Simulation summary

Task: estimate the DFT (r2SCAN) result for TaNi4Be [I4/mmm].
Answer: formation energy -0.37 eV/atom

Q: What does DFT (r2SCAN) give for SrLaAlGeO$_{6}$ [P4$_{2}$/mmc]?
A: The formation energy is -3.06 eV/atom.

Q: What does DFT (r2SCAN) give for Ba$_{8}$Ta$_{7}$O$_{24}$ [P-3m1]?
A: The formation energy is -3.25 eV/atom.

Task: estimate the DFT (r2SCAN) result for NaMgAlB$_{26}$C$_{6}$N$_{20}$ [P3].
Answer: formation energy -0.98 eV/atom

Q: What does DFT (r2SCAN) give for Na10YSb9Te20 [C2/c]?
A: The formation energy is -0.64 eV/atom.

Task: estimate the DFT (r2SCAN) result for TaNbSnC [P-3m1].
Answer: formation energy -0.41 eV/atom

Task: estimate the r2SCAN+rVV10 result for AcTaO$_{4}$ [C2/c].
Answer: formation energy -3.55 eV/atom

Q: What does DFT (r2SCAN) give for Ca$_{2}$MgTeSe$_{2}$ [Immm]?
A: The formation energy is -1.84 eV/atom.

Task: estimate the DFT (r2SCAN) result for elpasolite LaNaCs2F6.
Answer: formation energy -3.54 eV/atom

Task: estimate the hybrid DFT (HSE06) result for Mg5Zn5Te6Se4 [P-4m2].
Answer: formation energy -0.97 eV/atom

Q: What does DFT (r2SCAN) give for Hf$_{3}$Se$_{2}$S$_{4}$ [C2/m]?
A: The formation energy is -1.73 eV/atom.

Q: What does DFT (r2SCAN) give for Cs2SrP2O6 [R-3m]?
A: The formation energy is -2.63 eV/atom.

Task: estimate the r2SCAN+rVV10 result for Li$_{4}$Ra$_{3}$Bi$_{4}$ [Immm].
Answer: formation energy -0.87 eV/atom

Task: estimate the DFT (r2SCAN) result for Zr4TlC2 [P63/mmc].
Answer: formation energy -0.74 eV/atom

Q: What does DFT (r2SCAN) give for Li$_{2}$Ca$_{2}$IF$_{5}$ [P4/nmm]?
A: The formation energy is -3.42 eV/atom.

Task: estimate the DFT (r2SCAN) result for KTi2S4 [P21/m, No. 11].
Answer: formation energy -1.65 eV/atom